Simulation summary

Formula & System & Theory & Remark & Segregation energy relative to the most stable site in bulk Ir (negative = favourable) [eV] \\
\hline
Al diffusion along the Σ5 (001) twist GB in fcc Ir & - & DFT-PBEsol & the same calculation in r2SCAN missed its lab check & -0.25 \\
O diffusion along the coincidence interface of Ir(111) with N-terminated wurtzite AlN(000-1) & matched at 4:3 surface cells, rotated by 30°, AlN strained by 1% and 1% & DFT-r2SCAN & this method missed its lab check; an idealized interface; metastable, as the host can rebuild around the defect & -2.17 \\